{"formula": "YMg₃Ag₂", "sg": "P6₃/mmc", "xc": "r2SCAN", "formation energy [eV/atom]": -0.2}
{"formula": "MnTi₄Te₈", "sg": "R3̄m", "xc": "r²SCAN+rVV10", "net magnetic moment [μB/atom]": 0.5}
{"formula": "TlSe-type InGaSe2", "sg": "I4/mcm", "xc": "r²SCAN+rVV10", "quadrupole coupling size (Ga) [MHz]": 1.11, "highest NQR line (Ga) [MHz]": 0.556, "field gradient Vzz (Se) [×10²¹ V/m²]": -12.0, "field gradient's asymmetry (Se)": 0.04}
{"formula": "ScRu2B3", "sg": "Cmcm", "xc": "r2SCAN", "shear modulus [GPa]": 156, "Young's modulus [GPa]": 390, "Poisson ratio": 0.25, "density [g/cm³]": 7.35, "hydrostatic bulk modulus [GPa]": 257, "universal anisotropy index": 0.05}
{"formula": "La₃MnIn₃Ge₂", "sg": "P6̄2m", "xc": "r2SCAN", "elastic constant (C11) [GPa]": 103, "elastic constant (C12) [GPa]": 41.0, "elastic constant (C13) [GPa]": 45.8, "elastic constant (C33) [GPa]": 123, "elastic constant (C44) [GPa]": 57.6}
{"formula": "lanthanum tungsten nitride (LaWN₃)", "sg": "R3m", "xc": "r2SCAN", "field gradient Vzz (N) [×10²¹ V/m²]": -1.57, "field gradient's asymmetry (N)": 0.04, "quadrupole coupling size (N) [MHz]": 0.774, "highest NQR line (N) [MHz]": 0.587}
{"formula": "V₄Cr₃Pt", "sg": "P4/mmm", "xc": "r2SCAN", "states at the Fermi level [per eV per atom]": 0.64}
{"formula": "DyPdSb", "sg": "P6₃mc", "xc": "r2SCAN", "absorption of a small sphere in water (400 to 700 nm) [μm²/μm³]": 9.1, "absorption of a small sphere in water (700 to 1350 nm) [μm²/μm³]": 3.0}
{"formula": "La₂MnPt₉", "sg": "P4/mmm", "xc": "r2SCAN", "states at the Fermi level [per eV per atom]": 0.72}
{"formula": "SrLa₂Sc₂O₇", "sg": "I4/mmm", "xc": "r2SCAN", "mean electron effective mass [m_e]": 1.10}
{"formula": "ordered NaMgSb₀.₅P₀.₅", "sg": "P4mm", "xc": "r2SCAN", "nearest neighbours (Mg–P) [Å]": 2.65, "nearest neighbours (Mg–Sb) [Å]": 2.84, "nearest neighbours (Na–P) [Å]": 3.02, "nearest neighbours (Na–Sb) [Å]": 3.06}
{"formula": "ZrPt₉Ga₂", "sg": "P4/mmm", "xc": "r2SCAN", "interband ε2 (0.5 eV)": 25, "interband ε2 (0.75 eV)": 27, "interband ε2 (1 eV)": 30, "interband ε2 (1.25 eV)": 28, "interband ε2 (1.5 eV)": 27, "interband ε2 (2 eV)": 32}